Calculated properties

| formula | symmetry | case | theory | remark | ionisation energy [eV] |
|---|---|---|---|---|---|
| IGZO (ZnInGaO4) | R3m | (11-20) surface, top layer ZnInGaO4, then ZnInGaO4, from the bulk band edges | DFT-HSE06 | - | 6.96 |
| SrNi2V2O8(110) surface | I41cd | top layer a half-occupied layer of O, then O (out of NiV2O4), NiV2O3 (out of NiV2O4), a half-occupied layer of O, O, Sr2Ni2O2, O and 2 O, from the bulk band edges | r2SCAN+U | - | 8.54 |
| AgSc(SO4)2(110) surface | C2/m | top layer O, then S and O, from the bulk band edges | DFT-HSE06 | - | 9.85 |
| strontium manganese trioxide (SrMnO3) | C2221 | (110) surface, top layer Sr, then O, from the bulk band edges | DFT-HSE06 | - | 5.77 |
| GaMoO4(100) surface | I41md | top layer O, then GaMoO2, from the bulk band edges | DFT-HSE06 | - | 6.90 |
| Sr3Sn2O7 | I4/mmm | (001) surface, ending in O over Sr, from the bulk band edges | DFT-r2SCAN | - | 4.72 |
| La6IrO12 | R-3 | (0001) surface, ending in 3 O over 3 O and 3 La, from the bulk band edges | DFT-HSE06 | - | 6.24 |
| Tl2Sn2S3(20-1) surface | C2/c | top layer TlSnS, then S, from the bulk band edges | DFT-HSE06 | - | 4.63 |
| ordered AgTe0.5S1.5(010) surface | Cmc21 | top layer S, then Te and Ag2S2, from the bulk band edges | r2SCAN+rVV10 | - | 5.43 |
| barium indium oxide (Ba2In2O5) | Pmm2 | (010) surface, top layer a half-occupied layer of InO, then O, from the bulk band edges | DFT-r2SCAN | - | 4.27 |
| melilite-type Ca2ZnSi2O7(101) surface | - | top layer O (out of 3 O), then Ca, 2 O (out of 3 O) and Si, from the bulk band edges | DFT-r2SCAN | - | 6.57 |
| BaSrHf2O6 | I-42m | (110) surface, ending in BaSrO2 over O, from the bulk band edges | DFT-HSE06 | - | 4.85 |
| CsTbSiS4(001) surface | P212121 | top layer Cs, then S, from the bulk band edges | DFT-HSE06 | 4f levels left out | 4.35 |
| alpha-nickel(II) molybdate(11-1) surface | - | top layer 2 O, then O, from the bulk band edges | r2SCAN+U | - | 7.09 |
| BaCa2V2O8 | R-3 | (01-12) surface, ending in O over Ca, O and V, from the bulk band edges | DFT-HSE06 | - | 7.40 |
| BaCaSiS4 | P21/m | (10-1) surface, ending in Ca over 3 S, from the bulk band edges | r2SCAN+rVV10 | - | 4.83 |